Calculated properties

At the HSE level, Li2Ag2SO [Immm, No. 71] (remark: doubtful: it includes the strain energy of another functional's geometry) shows a LiAgO–LiAgS mixing energy (I4/mmm endmembers as reference) of 18.16 meV/atom.